compound	theory	remark	dissociation energy D_0 [eV]
the gas-phase dissociation TiCl4(PH3)⁺ (in loosely held pieces) → TiCl3(PH3)⁺ + Cl	ωB97M-V//ωB97X-D3(BJ)	not checked against measurements; DFT may falsely share the charge between the ion's pieces	1.45
gas-phase dissociation AlMe2(nBu)⁻ → AlMe2⁻ + nBu	ωB97M-V//ωB97X-D3(BJ)	not checked against measurements; the ion is at best metastable	2.38
gas-phase dissociation SnHEt⁺ → SnEt + H⁺	ωB97M-V//ωB97X-D3(BJ)	not checked against measurements	8.22
cleavage of free Ru(CO)4(OH2)⁺ into Ru(CO)3(OH2) and CO with the charge remaining on Ru(CO)3(OH2)	ωB97M-V//ωB97X-D3(BJ)	not checked against measurements; far from the other functionals	0.88
the gas-phase dissociation MoO2Cl(OtBu)⁺ → MoO2Cl + OtBu⁺ (rearranged)	ωB97M-V//ωB97X-D3(BJ)	not checked against measurements	0.05
gas-phase dissociation AlMe(OtBu)⁻ → Al(OtBu) + CH3⁻	ωB97M-V//ωB97X-D3(BJ)	not checked against measurements	2.31
gas-phase dissociation YH(vinyl)2⁺ (rearranged) → Y(vinyl)2⁺ + H	ωB97M-V//ωB97X-D3(BJ)	not checked against measurements	2.89
the gas-phase dissociation Rh(C5Me5)(CO)⁻ → Rh(CO) + C5Me5⁻	ωB97M-V//ωB97X-D3(BJ)	not checked against measurements	2.71